Computed values

[DFT-HSE06] calcium aluminum antimonide (Ca3AlSb3) [Pnma, orthorhombic], (001) face, Ca-terminated, with CaSb beneath, from the bulk band edges: electron affinity = 2.00 eV
[r2SCAN+rVV10] strontium indium selenide (SrIn2Se4) [Fddd, orthorhombic], (010) face, terminated by half a layer of Sr, with Se beneath, from the bulk band edges: electron affinity = 2.59 eV
[DFT-HSE06] C24H22Na2O12P4 [P-1, triclinic], (001) face, Na-terminated, with O beneath, from the bulk band edges: electron affinity = 1.71 eV
[DFT-HSE06] CaSn4Te5 [I4/mmm], (001) surface, ending in SnTe over SnTe and CaTe, from the bulk band edges: electron affinity = 3.45 eV
[r2SCAN+U] hafnium molybdenum oxide (Hf2MoO6) [P-1, triclinic], (01-1) face, O-terminated, with O and Hf2MoO2 beneath, from the bulk band edges: electron affinity = 4.82 eV
[DFT-HSE06] lanthanum iron nitride (LaFeN2) [P3_121, trigonal], (01-12) face, N-terminated, with N and FeN beneath, from the bulk band edges: electron affinity = 2.36 eV
[r2SCAN+rVV10] cesium niobium chloride (Cs3Nb2Cl9) [P6_3/mmc, hexagonal], (10-10) face, terminated by half a layer of CsCl, with 2 Cl, CsNb, Cl, 2 Cl, Cl, CsNb, 2 Cl and CsCl beneath, from the bulk band edges: electron affinity = 3.40 eV
[r2SCAN+rVV10] gallium chloride (Ga3Cl7) [Pna2_1, orthorhombic], (100) face, terminated by half a layer of Cl, with Cl beneath, from the bulk band edges: electron affinity = 3.01 eV
[r2SCAN+rVV10] TeSe2 [C2/m, monoclinic], (100) face, Se-terminated, with Te beneath, from the bulk band edges: electron affinity = 4.32 eV
[r2SCAN+rVV10] In4Se3S [Pmn21], (010) surface, ending in 2 In over 2 Se, from the bulk band edges: electron affinity = 4.24 eV
[DFT-r2SCAN] bismuth niobium oxide (Bi3NbO7) [C222_1, orthorhombic], (001) face, Bi2O3-terminated, with O beneath, from the bulk band edges: electron affinity = 2.44 eV
[DFT-HSE06] KNaThF6 [P-3], (0001) surface, ending in K over 3 F, from the bulk band edges: electron affinity = -0.53 eV
[DFT-HSE06] zinc manganese sulfide (Zn4MnS5) [Cm, monoclinic], (510) face, Zn4MnS5-terminated, with Zn4MnS5 beneath, from the bulk band edges: electron affinity = 3.29 eV
[r2SCAN+U] chromium tungsten fluoride (CrWF6) [R-3, rhombohedral], (01-12) face, F-terminated, with 2 F beneath, from the bulk band edges: electron affinity = 4.12 eV
[r2SCAN+rVV10] In4AsP3 [Amm2, orthorhombic], (100) face, In2P2-terminated, with In2AsP beneath, from the bulk band edges: electron affinity = 4.51 eV
[DFT-HSE06] C10H12CdN4O4 [P-1, triclinic], (101) face, H-terminated, with H (out of CH), CN, C, C2ON2H3 (out of C2O2N2H4) and C beneath, from the bulk band edges: electron affinity = 2.20 eV
[r2SCAN+U] Ba3MnSb2O9 [C2/c], (001) surface, ending in half a plane of Mn over O, from the bulk band edges: electron affinity = 1.54 eV
[r2SCAN+rVV10] Mg4Te3Se [P-4m2, tetragonal], (001) face, terminated by half a layer of Mg, with Se beneath, from the bulk band edges: electron affinity = 4.60 eV
[DFT-HSE06] gadolinium yttrium oxide (Gd3Y13O24) [C2, monoclinic], (001) face, O-terminated, with YO beneath, from the bulk band edges: electron affinity = 0.43 eV
[DFT-r2SCAN] niobium ruthenium germanide (Nb2Ru3Ge2) [R3m, rhombohedral], (10-11) face, Ge-terminated, with Ru, Nb, Ru, Ge and Ru beneath, from the bulk band edges: electron affinity = 4.20 eV
[r2SCAN+rVV10] K2AuSb [Cmcm], (100) surface, ending in K over AuSb, from the bulk band edges: electron affinity = 0.86 eV
[r2SCAN+rVV10] defect chalcopyrite ZnGa2Te4, (001) face, terminated by half a layer of Ga, with 2 Te beneath, from the bulk band edges: electron affinity = 3.73 eV
[DFT-HSE06] Ba3Sr3As2P4 [P-62m, hexagonal], (11-20) face, terminated by 2 Ba, with Ba beneath, from the bulk band edges (remark: The ionisation energy lies outside the usual range, so it may be wrong): electron affinity = 0.75 eV
[DFT-HSE06] Ba(BF4)(PF6) [P-62m, hexagonal], (11-20) face, terminated by 4 F, with 2 F, FP2 and 2 F beneath, from the bulk band edges: electron affinity = 1.98 eV